First-principles data

Ni2Zr2Ge3 [Cmcm]
functional: MACE-MPA-0 (machine-learned potential)
G<sub>H</sub>: 78.22 GPa
E<sub>Hill</sub>: 199.4 GPa
Poisson's ratio (Hill): 0.275
polycrystalline longitudinal sound velocity: 5.713 km/s
v<sub>t</sub> (polycrystal): 3.183 km/s
Debye temperature from elastic constants: 419.6 K